First-principles data

[HSE06 on r2SCAN geometries] low-density amorphous InGaZnO4 (5.53 g/cm³), O atom (bonded to 2 In and 1 Zn; 3.68 Å from the defect) at an O vacancy (charge 0; the missing O was bonded to 2 In and 1 Zn; nearest metals In at 1.6 Å, In at 1.9 Å, Zn at 3.4 Å, Zn at 3.4 Å and Zn at 3.5 Å) (remark: such values missed their lab check; a learned potential made the glass): ¹⁷O quadrupolar coupling constant C_Q = 5.68 MHz